DFT results

reaction Rh(C2H4)2Cp(g) + Al(CH3)3(g) + 20/17 H2(g) → RhAl(s) + 19/17 CpH(g) + 2 C2H4(g) + 41/17 CH4(g) by ωB97M-V with measured sublimation enthalpies and rev-vdW-DF2's formation energy of the solid (remark: this method missed its lab check) → ΔH_298K for the reaction -3.41 eV
the reaction Rh(hfac)(CO)2(g) + CH3CH(CH3)OH(g) → Rh(s) + 1/2 Hhfac(g) + CH3C(CH3)O(g) + CHF3(g) + 1/4 C2H4(g) + 3 CO(g), Hhfac: hexafluoroacetylacetone (enol), hfac: hexafluoroacetylacetonate by CCSD(T) with measured sublimation enthalpies → ΔH_298K for the reaction 1.13 eV